Simulation summary

Calculations on the Sb_Mg defect in MgZn7Se8 [F-43m] (atomically ordered alloy) with r2SCAN yield an antimony Bader net charge at a total defect charge of +2 of 1.08 e, an antimony Bader net charge at a total defect charge of +1 of 1.01 e and an antimony Bader net charge at a total defect charge of 0 of 0.68 e.